Calculated properties

TiSn4S10 (C2/m, monoclinic); DFT (LDA) (remark: doubtful: it includes the strain energy of another functional's geometry); formation energy per atom -0.67 eV atom⁻¹
Bi4Sb4Te11Se (Pm, monoclinic); r²SCAN+D3(BJ) (remark: doubtful: it includes the strain energy of another functional's geometry); formation energy per atom -0.20 eV atom⁻¹
TiAs (P63/mmc, hexagonal); DFT-PBEsol; formation energy per atom -0.99 eV atom⁻¹
RbAlHf2S5O (Amm2, orthorhombic); DFT-PBE; formation energy per atom -1.51 eV atom⁻¹
Ta6B4AlSi (C2/m, monoclinic); DFT (LDA); formation energy per atom -0.46 eV atom⁻¹
In4AsN2Sb (Pmm2, orthorhombic); PBEsol+D3(BJ) (remark: doubtful: it includes the strain energy of another functional's geometry); formation energy per atom 0.20 eV atom⁻¹
TiSnS4 (Imma, orthorhombic); optB86b-vdW (remark: doubtful: it includes the strain energy of another functional's geometry); formation energy per atom -0.94 eV atom⁻¹
Ag2Cd (P63/mmc, hexagonal); PET-OMat-S (machine-learned potential); formation energy per atom 0.04 eV atom⁻¹
GeSb2S2Te2 (R3m, rhombohedral); rVV10; formation energy per atom -0.23 eV atom⁻¹
FeCoPtNi (Pmmm); DFT (LDA) (remark: doubtful: it includes the strain energy of another functional's geometry); formation energy per atom -0.09 eV atom⁻¹
rock-salt TaC (Fm-3m); revPBE (remark: doubtful: it includes the strain energy of another functional's geometry); formation energy per atom -0.66 eV atom⁻¹ [experiment: formation enthalpy = -142 kJ/mol (298 K)]
VNbCN (P3m1); PET-OMat-S (machine-learned potential); formation energy per atom -0.71 eV atom⁻¹